Computed values

diamond cubic elemental silicon (Fd-3m), V_Si–As_Si pair, charge 0, spin 1/2, about Cs symmetry, nucleus: Si with 4 Si at 2.36 Å, 3.82 Å from the atom with the most spin by DFT-HSE06 → net spin on the atom (in its Voronoi cell) 0.037 electrons, net s spin on the atom (in its PAW sphere) 0.003 electrons, net p spin on the atom (in its PAW sphere) 0.014 electrons, net d spin on the atom (in its PAW sphere) 0.001 electrons